{"compound": "LaAgSb2", "space_group": "P4/nmm", "system": "(100) surface, 6.6 Å film", "method": "r2SCAN", "remark": "doubtful: it includes the strain energy of another functional's geometry", "surface energy γ [J/m2]": 0.97}